DFT results

As2MnSc3Zr3 (P31m), Na at the Zr position, substitution level 1/9 by PBEsol → density of states within about 0.4 eV of the Fermi level 1.000 states/eV per atom
InPt3Rh, (001)-oriented film, ~8 Å thick ({110} of the parent tetragonal lattice), outermost In replaced by Al by optPBE-vdW → work function 5.4 eV
HfTiNb2Ge2 (I4mm), (100) surface, 7.6 Å film by r²SCAN → surface energy 2.3 J/m2
(11-20) In4P3Sb surface (R3m), 6.4 Å thick layer by r²SCAN → electron affinity 4.5 eV
Pd12Sr (Immm), neutral N in an interstitial position, Pd-rich case, periodic cell with 26 atoms by PET-OMAD-S (machine-learned potential) → formation energy 0.6 eV
BaCl4Zn (Pbcn), neutral interstitial Cl, supercell of 24 atoms by r2SCAN+D4 → theoretical widest gap near the Fermi level 3.655 eV, theoretical gap between filled and empty levels 1.169 eV
(10-10) Co3Fe2Ge surface (P-3m1), 6.9 Å thick layer by PBEsol → density of states within about 0.2 eV of the Fermi level 0.700 states/eV per atom, spin polarisation near the Fermi level -31.74 %, largest spin moment on one atom 2.972 μB
(110) CoRhSnZn surface (F-43m), 4.3 Å thick layer by HISS → theoretical band gap 0.0 eV
Ba4Al4P4ON (Cmmm) by r²SCAN → volume 25 Å³/atom
CaCu2O3 (Pmmn), Pd at the Ca position, substitution level 1/8 by HSE03 (remark: doubtful: the cells may differ in a second way, such as a distortion that only some of them made, so their differences needn't come from the stated change) → density of states within about 0.4 eV of the Fermi level 0.177 states/eV per atom
Co8Ta3W (P3m1), Ti at the Ta position (next to 12 Co, 1 Ta and 3 W), substitution level 1/9 by PBEsol → density of states within about 0.4 eV of the Fermi level 1.454 states/eV per atom
PtPdNi2, (11-20) film, about 8 Å thick, with Zn for the outermost Pd by r²SCAN → work function 4.5 eV